First-principles data

CePdBi [P63/mmc]; HSE; formation energy from the elements -1.4 eV per atom